First-principles data

Formula; Symmetry; Case; Functional; Mean C–Mo distance (defect C to 3 Mo neighbours) [angstrom]
2H-MoS2; P63/mmc; C on S's site next to Cl on S's site, 2H polytype, at the measured lattice, charge +1, C3v symmetry; RPBE; 2.018